Formula; Space group; Functional; L*; CIELAB a* (+ red, − green); b*; CIELAB chroma
Fe1 Mo1 Sb1; F4̄3m, no. 216; DFT-r2SCAN; 78; 5; 2; 6
Pt1 Sc1 Zn4; Pmma, no. 51; DFT-r2SCAN; 80; 2; 2; 3
Y2NiPtGa4; Amm2; DFT-r2SCAN; 78; 1; 5; 5
NbSb; Cmcm; DFT-r2SCAN; 77; 1; 4; 4
Pd1 Ru1 Sn1 Zn1; Pmmm, no. 47; DFT-r2SCAN; 72; 3; -1; 3
Cu2 Sr1 Y1; Amm2, no. 38; DFT-r2SCAN; 81; 3; 12; 13
Mg6PtAu2; P-62m; DFT-r2SCAN; 90; 0.00; 2; 2
Au5 Ca6; Immm, no. 71; DFT-r2SCAN; 85; 7; 33; 34
Ag1 In1 Mg1 Y1; F4̄3m, no. 216; DFT-r2SCAN; 74; 2; -7; 8
La1 Pt2 Zn5; Immm, no. 71; DFT-r2SCAN; 86; -1; 7; 7
YZn10Ga2; Fmmm; DFT-r2SCAN; 88; -1; -1; 2
Ca2 Pd3 Sn4 Zn1; P4̄m2, no. 115; DFT-r2SCAN; 79; 4; 18; 18
Al2 Co1 Ti1; Cmcm, no. 63; DFT-r2SCAN; 75; 3; -1; 3
B2 Ni3 Rh2; C2/m, no. 12; DFT-r2SCAN; 81; 2; 7; 7
Sc4 Se3 Si1; I4/mmm, no. 139; DFT-r2SCAN; 65; -1; 0.00; 1
Ta2Nb3Mo; Cmmm; DFT-r2SCAN; 79; 1; 0.00; 1
Au2 Ca3 Pt7; R3̄m, no. 166; DFT-r2SCAN; 82; 1; 6; 6
Ni5GaAl2; I4/mmm; DFT-r2SCAN; 78; -1; 9; 9
BaSn2As2; R-3m; r2SCAN+rVV10; 77; -4; -1; 4
Au2 Pd3 Zn2; R3̄m, no. 166; DFT-r2SCAN; 81; 0.00; 4; 4
Cr4 Pd1 Ru1; F4̄3m, no. 216; DFT-r2SCAN; 86; -1; -1; 1
Cr1 Ir5 Ti6; Cmmm, no. 65; DFT-r2SCAN; 81; -1; 6; 6
Ca1 Mg11 Zn1; C2/m, no. 12; DFT-r2SCAN; 94; 0.00; 0.00; 0.00
Hf2O; Pnnm; DFT-r2SCAN; 72; 1; 4; 4